formula	space group	case	method	calculated Eg [eV]	measured
As1 K1 Mg1	P4/nmm	-	HSE06 hybrid DFT	2.02	-
CdGe2P2	P1	-	HSE06 hybrid DFT	1.18	-
KAgZn2F6	P4/mmm	-	HSE06 hybrid DFT	4.81	-
Al1 Cs1 Hg2 Te4	I-42d	-	DFT (PBE)	1.85	-
Al1 Cl1 O1	Pca2_1	-	HSE06+D3	5.69	-
cubic Ca2Sn	-	start: HSE06	GW (G0W0@HSE06)	1.37	Ca2Sn (Pnma): band gap = 0.9 eV (298 K)
Na2PbO3	C2/c	-	r2SCAN meta-GGA	1.16	-
Ag3 Cs3 F13	P1	-	r2SCAN meta-GGA	1.16	-
orthorhombic AgTaO3	Cmcm	-	HSE06 hybrid DFT	3.29	-
Be1 F4 V1	Cmcm	-	r2SCAN+U	3.57	-
Zr2ON2	Fddd	-	HSE06 hybrid DFT	2.34	-
F2 O2 Ru1	Fdd2	-	r2SCAN meta-GGA	0.00	-
BaLaScO4	Cmcm	-	DFT (PBE)	3.44	-
K1 Na1 Pt1 Te2	C2/m	-	r2SCAN+rVV10	0.52	-
cubic MgZrF6	-	-	DFT (PBE)	6.82	-
Hf1 Hg1 S2	R-3m	-	HSE06 hybrid DFT	0.49	-